Simulation summary

formula & space group & functional & result & measured \\
\hline
trigonal SnSi₇C₄Ge₄ & P3m1 & PET-OMat-S (machine-learned potential) & elastic stiffness c44 49.32 GPa & - \\
ferroelectric lithium metatantalate & R3c & GGA-PBE & elastic stiffness c44 87.55 GPa; Hill-averaged Poisson ratio 0.218; polycrystalline P-wave velocity 5.726 km s⁻¹; polycrystalline shear wave velocity 3.438 km s⁻¹; θD from the mean sound velocity 511.9 K & C44 = 94 GPa (trigonal, single crystal, constant electric field), Poisson's ratio = 0.207 (trigonal, 298 K, Hill average of single-crystal elastic constants), longitudinal speed of sound = 6.19 km/s, transverse speed of sound = 3.514 km/s (trigonal, 298 K, Hill average of measured adiabatic single-crystal elastic constants), Debye temperature = 452 K (single crystal, diffraction) \\